r2SCAN meta-GGA run on W2OsB2 (Pnnm, No. 58), r2SCAN structure, axes c < a < b finished: ρ₀λ product along a (constant mean free path approximation) = 20.0 ×10⁻¹⁶ Ω m², (ρ₀λ)_b, constant mean free path = 14.6 ×10⁻¹⁶ Ω m², product of bulk resistivity and electron mean free path for current along c, with constant mean free path = 10.6 ×10⁻¹⁶ Ω m², ratio λ/⟨σ⟩ of mean free path to direction-averaged conductivity (constant λ) = 14.1 ×10⁻¹⁶ Ω m²
DFT (PBEsol) run on La2Cu2In (P4/mbm, No. 127), r2SCAN structure finished: ρ₀λ product along a (constant mean free path approximation) = 20.5 ×10⁻¹⁶ Ω m², product of bulk resistivity and electron mean free path for current along c, with constant mean free path = 13.8 ×10⁻¹⁶ Ω m², ratio λ/⟨σ⟩ of mean free path to direction-averaged conductivity (constant λ) = 17.6 ×10⁻¹⁶ Ω m²